bare anatase TiO2(101), surface Ti atom (bonded to 5 O, and to F of the adsorbate; 0.7 Å below the adsorbate-free surface's top heavy atom; one of 2 alike) beside intact adsorbed ClF3, coverage 0.86 per nm²
functional: r2SCAN+rVV10
remark: at best metastable, as a reacted form is lower
min. Ti-O bond distance: 1.82 Å
maximum Ti–O bond length: 2.05 Å
Ti–F(ads) bond length: 2.18 Å